When strontium on the hafnium site paired with niobium on the hafnium site in monoclinic HfO$_{2}$ (space group #14) (charge 0, spin 1/2, about C1 symmetry, nucleus: O with 2 Hf at 2.03 to 2.09 Å, 1 O at 2.08 Å and 1 Sr at 2.37 Å, with the most spin) is calculated with PBEsol on HSE06 geometries (remark: this charge is never the stable one), the Fermi contact hyperfine coupling a$_{iso}$ of ¹⁷O is -36.5 MHz, the axial component of the ¹⁷O hyperfine tensor, (A∥ − A$_{iso}$)/2 is -74.8 MHz, the ¹⁷O quadrupolar coupling constant C$_{Q}$ is -7.00 MHz and the net spin within the atom's Voronoi cell is 0.472 electrons.